First-principles data

amorphous In-Ga-Zn oxide (In:Ga:Zn = 1:2:1), Ga atom (neighbours O at 1.79, 1.85, 1.85 and 2.00 Å; nearest metal Ga at 2.84 Å; 3.05 Å from the defect) at an O vacancy (charge +2; the missing O was bonded to 1 In and 2 Ga; nearest metals Ga at 2.0 Å, In at 2.4 Å, Ga at 3.0 Å, Ga at 3.1 Å and Ga at 3.2 Å) by HSE06 ΔSCF on r²SCAN geometries (remark: not checked against measurements; a learned potential made the glass; without the cell's charged background, about 0.2 eV higher per unit of positive charge) → EB(Ga 2p) − ⟨EB(Ga 2p, defect-free film)⟩ 0.27 eV
amorphous In-Ga-O with In:Ga = 1:5, Ga atom (neighbours O at 1.79, 1.83 and 1.87 Å; H at 1.64 Å; nearest metal Ga at 3.04 Å; 1.64 Å from the defect) at an O vacancy holding one H (charge +1; as H on metal; the missing O was bonded to 1 In and 2 Ga; nearest metals Ga at 1.7 Å, Ga at 1.8 Å, In at 2.6 Å, Ga at 3.3 Å and In at 3.7 Å) by LAK ΔSCF on r²SCAN geometries (remark: not checked against measurements; a learned potential made the glass; without the cell's charged background, about 0.2 eV higher per unit of positive charge) → EB(Ga 2p) − ⟨EB(Ga 2p, defect-free film)⟩ 0.05 eV
amorphous InGa3Zn2O8 with an amorphous Al2O3 overlayer, Ga atom (bonded to 4 O at 1.85 to 1.93 Å; 2.3 Å from the defect's centre; 1.1 Å into the amorphous InGa3Zn2O8 from the interface) at an O vacancy with added 2 H (charge +4; 0.4 Å into the amorphous Al2O3 from the interface) in a stack by r²SCAN ΔSCF on HSE06 geometries (remark: atoms' shifts narrowly missed their lab check; one small model of the interface; includes a wider rearrangement of the stack; an unsure alignment; the passivant doesn't stay bonded at the defect) → Ga 2p core-level shift relative to the same atom in the defect-free structure 0.66 eV
Al2O3 on Al0.25Ga0.75N(0001), Ga atom (bonded to 1 F at 1.83 Å and 3 N at 1.92 to 1.93 Å; bonded to the added F; 1.1 Å into the Al0.25Ga0.75N from the interface at the Ga face (0001) of Al0.25Ga0.75N) at a Ga dangling bond (backed by three N) with added F (charge 0; 0.2 Å into the Al0.25Ga0.75N from the interface at the Ga face (0001) of Al0.25Ga0.75N) in a stack by HSE06 ΔSCF (remark: atoms' shifts narrowly missed their lab check; one small model of the interface; the glass has partly ordered) → Ga 2p binding energy shift referenced to the average in the interior of defect-free Al0.25Ga0.75N 0.52 eV
amorphous Ga-Zn-O with Ga:Zn = 2:1, Ga atom (with a share of the trapped electrons; neighbours O at 1.90, 1.92 and 1.94 Å; nearest metal Zn at 2.35 Å; 1.39 Å from the defect) at an O vacancy with one H 4.1 Å away (charge -1; as H on metal; the missing O was bonded to 2 Ga and 1 Zn; the metals nearest to the vacant site are Zn at 1.3 Å, Ga at 1.4 Å, Ga at 2.5 Å, Ga at 3.3 Å and Ga at 3.7 Å) by LAK ΔSCF on r²SCAN geometries (remark: not checked against measurements; a learned potential made the glass; metals trap two of the electrons; includes a lasting rearrangement of the glass; without the cell's charged background, about 0.2 eV higher per unit of positive charge) → EB(Ga 2p) − ⟨EB(Ga 2p, defect-free film)⟩ -1.04 eV
amorphous oxide with a metal composition of In:Ga:Zn = 2:3:1, Ga atom (with a share of the trapped electrons; neighbours O at 1.94, 1.97 and 2.03 Å; nearest metal In at 2.80 Å; 4.64 Å from the defect) at interstitial H (charge -1; as a hydroxyl; nearest metals Zn at 2.4 Å, Zn at 2.5 Å, In at 2.6 Å, Ga at 2.9 Å and Ga at 3.3 Å) by r²SCAN ΔSCF (remark: not checked against measurements; a learned potential made the glass; metals trap two of the electrons, and in HSE06 such forms are almost never as stable as charge +1; includes a lasting rearrangement of the glass; without the cell's charged background, about 0.2 eV higher per unit of positive charge) → EB(Ga 2p) − ⟨EB(Ga 2p, defect-free film)⟩ 0.11 eV
pseudomorphic Al0.25Ga0.75N layer on a GaN(0001) substrate, Ga atom (bonded to 3 N at 1.97 to 2.10 Å and 1 Ga at 2.67 Å; 1.8 Å from the defect's centre; 3.9 Å into the GaN from the interface at the N face (000-1) of GaN) at an N vacancy (charge -1; 3.6 Å into the GaN from the interface at the N face (000-1) of GaN) in a stack by r²SCAN ΔSCF on HSE06 geometries (remark: atoms' shifts narrowly missed their lab check; one small model of the interface; the alloy is an ordered stand-in) → Ga 2p binding energy shift referenced to the average in the interior of defect-free GaN -0.85 eV
a-Ga2O3, Ga atom (with a share of the trapped electrons; neighbours O at 1.95, 1.97 and 2.05 Å; nearest metal Ga at 2.46 Å; 1.43 Å from the defect) at an O vacancy (charge 0; the missing O was bonded to 3 Ga; nearest metals Ga at 1.4 Å, Ga at 1.5 Å, Ga at 2.8 Å, Ga at 3.2 Å and Ga at 3.3 Å) by LAK ΔSCF on r²SCAN geometries (remark: not checked against measurements; a learned potential made the glass) → EB(Ga 2p) − ⟨EB(Ga 2p, defect-free film)⟩ 0.05 eV